Calculated properties

orthorhombic BaSr5Si2O10 (Fmm2)
functional: DFT (LDA)
remark: doubtful: it includes the strain energy of another functional's geometry
heat of formation: -3.37 eV atom⁻¹

hexagonal InGaO3
functional: HSE12
theoretical energy gap: 3.81 eV
experiment: InGaO3 (β-Ga2O3 type, C2/m): band gap = 3.3 eV (approximate)

triclinic In3NPSb (P1)
functional: DFT (LDA)
theoretical energy gap: 0.00 eV

rhombohedral K2BaSrI6 (R3), -1.5% (0001) biaxial strain
functional: DFT-r2SCAN
strain perpendicular to the (0001) plane: 2.099 %

triclinic TlHPbF6 (P1)
functional: DFT-PBEsol
theoretical lowest direct bandgap: 1.986 eV

rhombohedral Ba2SrH3O3Br3 (R3)
functional: DFT-PBEsol
conduction-band effective mass: 0.35 m₀

trigonal InAl3Sb2P2 (P3m1), [1-100] axis strained uniaxially by +1%
functional: DFT-HSE06
remark: without LO-TO splitting
maximum zone-center phonon frequency (no LO-TO splitting): 440 1/cm

trigonal Pt7Ni2 (P-31m), +2.4% equibiaxial strain in (11-20), other strain components zero
functional: DFT-PBEsol
density of states within about 0.2 eV of the Fermi energy: 1.647 states/eV per atom
near-EF spin polarization: -43.95 %
highest spin moment of any atom: 0.928 μ_B
strain energy: 28.35 meV atom⁻¹
direction-averaged in-plane stress σip (positive for tension): 12.41 GPa

orthorhombic Sr3AsBi (Pmmn)
functional: SevenNet-0 (machine-learned potential)
remark: without LO-TO splitting
maximum zone-center phonon frequency (no LO-TO splitting): 134 1/cm

cubic MgV3N (Pm-3m)
functional: N12
density of states within about 0.2 eV of the Fermi energy: 1.481 states/eV per atom
Voigt–Reuss–Hill shear modulus: 39.00 GPa
Young's modulus (Voigt–Reuss–Hill average): 109.5 GPa
elastic constant C11: 238.9 GPa
elastic constant C12: 164.2 GPa
elastic constant C44: 40.13 GPa

tetragonal Hf2NiGa (P4/mmm)
functional: PBEsol+SOC
density of states within about 0.2 eV of the Fermi energy: 0.836 states/eV per atom

rhombohedral La2PtAl3 (R-3m)
functional: DFT-r2SCAN
c-axis resistivity scaling figure of merit (ρ0λ): 14.33 10⁻¹⁶ Ω m²

tetragonal NaBaBi (P4/nmm)
functional: DFT-r2SCAN
lattice thermal conductivity (κxx + κyy + κzz)/3 at 300 K: 2.440 W m-1 K-1
lattice thermal conductivity κ⊥ (normal to c) at 300 K: 2.600 W m-1 K-1
c-axis lattice thermal conductivity at 300 K: 2.121 W m-1 K-1
orientation-averaged phonon thermal conductivity at 300 K for isotopically pure material: 2.445 W m-1 K-1

tetragonal Mg2LaNbO6 (I4/m)
functional: MN12-SX
theoretical lowest direct bandgap: 3.038 eV

tetragonal SrCaNb2N2O4 (I4mm)
functional: AM05
average volume per atom: 13.7 Å^3/atom

orthorhombic SnSi5C6 (Pmm2)
functional: GFN1-xTB (tight binding)
conduction-band effective mass: 0.42 m₀

orthorhombic Ca2Pt5AuAl4 (Cmmm), [001] axis strained uniaxially by +1.5%
functional: CHGNet 0.3.0 (machine-learned potential)
strain energy: 1.308 meV atom⁻¹
uniaxial stress (tension positive): 1.423 GPa

hexagonal LaPtZn (P63/mmc)
functional: DFT-PBEsol
heat of formation: -0.83 eV atom⁻¹

TiMnTe4 (P-3m1), at 1.5 GPa
functional: rVV10
remark: without LO-TO splitting
maximum zone-center phonon frequency (no LO-TO splitting): 268 1/cm

Cu2SnTe3 (Imm2), at 3 GPa
functional: DFT-r2SCAN
theoretical energy gap: 0.00 eV

ZrNi2Cu (I4/mmm)
functional: MACE-MPA-0 (machine-learned potential)
Voigt–Reuss–Hill shear modulus: 62.00 GPa
Young's modulus (Voigt–Reuss–Hill average): 164.2 GPa
elastic constant C11: 209.5 GPa
elastic constant C12: 116.9 GPa
elastic constant C13: 134.2 GPa
elastic constant C33: 216.8 GPa

MgHgS2 (Cm)
functional: DFT (LDA)
heat of formation: -0.85 eV atom⁻¹

orthorhombic ZrMo3B4 (Pmm2)
functional: PET-OMat-S (machine-learned potential)
Voigt–Reuss–Hill shear modulus: 161.3 GPa
Young's modulus (Voigt–Reuss–Hill average): 398.2 GPa
νH: 0.234
polycrystalline P-wave velocity: 7.676 km/s
S-wave velocity of the polycrystalline material: 4.522 km/s
Debye temperature from elastic wave velocities: 668.6 K

orthorhombic mercuric oxide, [100], [001] shear strain component = +3.38%
functional: PET-OMAD-S+D3(BJ) (machine-learned potential)
softest optical mode frequency at q = 0 (negative if unstable): 38.13 1/cm